{"compound": "HgPSb", "space_group": "Cm", "system": "+0.8% axial strain in the [010] direction", "method": "r2SCAN-L", "density of states within about 0.2 eV of the Fermi level [states/eV per atom]": 0.089}
{"compound": "dicalcium cuprate (Ca₂CuO₃)", "space_group": "Immm", "system": "+0.5% axial strain in the [001] direction", "method": "TPSS", "density of states within about 0.2 eV of the Fermi level [states/eV per atom]": 0.120}
{"compound": "Ag₂FrRbTe₂", "space_group": "P3̄m1", "method": "PET-MAD-S 1.6 (machine-learned potential)", "elastic constant C44 [GPa]": 9.68, "Poisson's ratio (Hill average)": 0.279, "longitudinal speed of sound in a polycrystal [km/s]": 2.607, "transverse speed of sound in a polycrystal [km/s]": 1.443, "elastic Debye temperature [K]": 143.6}
{"compound": "TiCr5", "space_group": "C2/m", "method": "r2SCAN-L", "energy of formation [eV/atom]": 0.1}
{"compound": "SiSn₃Sr", "space_group": "Fmm2", "method": "SOGGA11", "energy of formation [eV/atom]": -0.3}
{"compound": "BrH₃S", "space_group": "R3m", "system": "+1.5% axial strain in the [11̄00] direction", "method": "BEEF-vdW", "remark": "doubtful: it relaxed to a cell whose proportions differ from the given one's by over 8%; without LO-TO splitting", "top optical phonon [cm-1]": 2188}
{"compound": "Cs2TeBr4I2", "space_group": "I4/mmm", "method": "HSE", "computed smallest direct gap [eV]": 2.661, "hole mass (harmonic mean over directions) [m_e]": 1.136}
{"compound": "ordered Ba₂Si₀.₅Ge₀.₅Te₂Se₂", "space_group": "Pm", "method": "GGA-PBEsol", "remark": "doubtful", "mean electronic relative permittivity": 8.365, "long-wavelength refractive index (mean over directions)": 2.892}
{"compound": "Al₄AsN₂P", "space_group": "I4̄2m", "method": "GGA-PBEsol", "energy of formation [eV/atom]": -0.7}
{"compound": "KPSr", "space_group": "F4̄3m", "method": "GGA-PBEsol", "remark": "doubtful", "hole mass (harmonic mean over directions) [m_e]": 1.311}
{"compound": "Ba₃Nb₂O₉Sr", "space_group": "P3̄m1", "system": "-1.2% biaxial strain parallel to (0001)", "method": "PET-OMat-S+D3(BJ) (machine-learned potential)", "energy relative to the unstrained cell [meV/atom]": 2.557, "mean in-plane stress, positive in tension [GPa]": -2.163}
{"compound": "O₉Sc₄Sr₃", "space_group": "R3", "method": "rigid-ion Morse (force field)", "remark": "doubtful", "shear modulus (Hill average) [GPa]": 61.72, "Young's modulus (Hill average) [GPa]": 160.1, "elastic constant C11 [GPa]": 228.1, "elastic constant C12 [GPa]": 99.65, "elastic constant C13 [GPa]": 67.26, "elastic constant C33 [GPa]": 260.6}
{"compound": "CaIInO₆", "space_group": "P312", "method": "r²SCAN", "static permittivity": 9}
{"compound": "Cs₂H₆KRu", "space_group": "Fm3̄m", "method": "PBEsol+DMFT", "largest lasting moment of a d shell in the paramagnet [μB]": 1.056, "largest instantaneous moment of a d shell [μB]": 1.506}
{"compound": "Rh₄TiZn₃", "space_group": "P4/mmm", "method": "GGA-PBEsol", "energy of formation [eV/atom]": -0.6}
{"compound": "H₂RbSn", "space_group": "C2", "system": "lattice parameters set to RbGeH₂ values", "method": "HSE", "computed smallest direct gap [eV]": 2.714}
{"compound": "ordered In₂S₂Te₀.₅Se₀.₅", "space_group": "Imm2", "system": "+3% [010]/[001] shear strain", "method": "r²SCAN", "lowest optical phonon at the zone centre (negative if imaginary) [cm⁻¹]": 35.45, "mean electronic relative permittivity": 4.971, "long-wavelength refractive index (mean over directions)": 2.230}
{"compound": "CaO₆SnTi₂", "space_group": "Amm2", "method": "GGA-PBEsol", "long-wavelength refractive index (mean over directions)": 2.395}
{"compound": "K2PdO3", "space_group": "C2/m", "method": "HSE", "lattice constant a [Å]": 5.672, "lattice constant b [Å]": 9.827, "lattice constant c [Å]": 6.316, "density [g/cm³]": 4.617, "mean distance to the nearest neighbour [Å]": 2.216, "β of the conventional cell [°]": 108.1, "measured": "K2PdO3 (orthorhombic): density 3.6 g/cm³ (single crystal, X-ray density, X-ray diffraction)"}
{"compound": "paramontroseite vanadium(IV) oxide", "space_group": "Pnma", "system": "+1.2% biaxial strain parallel to (010)", "method": "HSE", "net moment [μB/atom]": 0.3}
{"compound": "ordered Mg₀.₆Zn₀.₄Se₀.₂Te₀.₈", "space_group": "R3m", "method": "GGA-PBEsol", "volume [Å³/atom]": 30}
{"compound": "Ge₃Ta₂", "space_group": "I4/mmm", "method": "GGA-PBEsol", "energy of formation [eV/atom]": -0.2}
{"compound": "MgZn4Se2Te3", "space_group": "R3m", "system": "on the lattice of MgCd4Se2Te3", "method": "HISS", "computed smallest direct gap [eV]": 1.338}
{"compound": "CaCu4In", "space_group": "F-43m", "system": "+1.5% uniaxial strain along [001]", "method": "PET-OMat-S (machine-learned potential)", "lowest optical phonon at the zone centre (negative if imaginary) [cm⁻¹]": 95.78}